HISS predicts that an O vacancy with added N near the interface of SiO₂ on the polar faces of 4H-SiC (0.7 Å into the amorphous SiO₂ from interface 2, the C face (0001̄) of 4H-SiC against SiO₂) (remark: one site in one model; the same calculation in HSE06 missed its lab check) has a transition level above valence band of 4H-SiC (+1/0) of 0.88 eV and a transition level above valence band of 4H-SiC (0/-1) of 2.42 eV.
DFT-PBEsol predicts that randomly placed Mo atoms on Ni sites in NiAl (space group Pm-3m) (2.8 per 100 lattice sites, or 6% of the Ni sites) has a typical distance from Mo to the nearest Mo of 4.49 Å, a typical distance from Mo to the nearest Ni of 2.87 Å, a typical distance from Mo to the nearest Al of 2.54 Å, a typical distance from Ni to the nearest Ni of 2.82 Å, a typical distance from Ni to the nearest Al of 2.46 Å and a typical distance from Al to the nearest Al of 2.83 Å.